## As3La2NiPt4 (P-4m2)
r2SCAN results
formation energy from the elements: -0.93 eV/atom

## TiVW6 (P4/mmm)
r2SCAN results
formation energy from the elements: -0.07 eV/atom

## CV3 (Pnma)
r2SCAN results
formation energy from the elements: -0.38 eV/atom

## C23H28N2O5 (C2)
r2SCAN+rVV10 results
formation energy from the elements: -0.25 eV/atom

## Au2Ga4La3 (C2/m)
r2SCAN results
formation energy from the elements: -0.84 eV/atom

## AlAuGa (P4/nmm)
r2SCAN results
formation energy from the elements: -0.36 eV/atom

## S4SmTbTl2 (P2/m)
r2SCAN+rVV10 results
formation energy from the elements: -1.72 eV/atom

## CdZn2(BO3)2 (P1)
r2SCAN results
formation energy from the elements: -2.01 eV/atom

## LuAuS2 (P63/mmc)
r2SCAN+rVV10 results
formation energy from the elements: -1.43 eV/atom

## Au8BaPd4 (I4/mmm)
r2SCAN results
formation energy from the elements: -0.28 eV/atom

## CaF6KMo (P-31c)
r2SCAN+U results
formation energy from the elements: -3.32 eV/atom

## Fr2MnTe2 (Ibam)
r2SCAN+rVV10 results
formation energy from the elements: -1.06 eV/atom

## Br6K2NaTl (P21/c)
r2SCAN+rVV10 results
formation energy from the elements: -1.40 eV/atom

## Ag3Al8Sr3 (Immm)
r2SCAN results
formation energy from the elements: -0.25 eV/atom

## AsP2Zr4 (Cmcm)
r2SCAN results
formation energy from the elements: -1.29 eV/atom

## BiO6SnTa (P-31c)
r2SCAN results
formation energy from the elements: -2.15 eV/atom

## Ba3Al2GeSi (Imm2)
r2SCAN results
formation energy from the elements: -0.52 eV/atom

## Cu4SrZn8 (I4/mmm)
r2SCAN results
formation energy from the elements: -0.14 eV/atom

## Zr3Co2Pd (P4/mmm)
r2SCAN results
formation energy from the elements: -0.41 eV/atom

## Pd13Ag3 (Amm2)
r2SCAN results
formation energy from the elements: -0.01 eV/atom

## At4Nb (C2/m)
r2SCAN+rVV10 results
formation energy from the elements: -0.31 eV/atom

## Ba2KNpS5 (Immm)
r2SCAN+rVV10 results
formation energy from the elements: -1.90 eV/atom

## Co2Sc2Sn (C2/c)
r2SCAN results
formation energy from the elements: -0.36 eV/atom

## PRb (Pnma)
r2SCAN+rVV10 results
formation energy from the elements: -0.45 eV/atom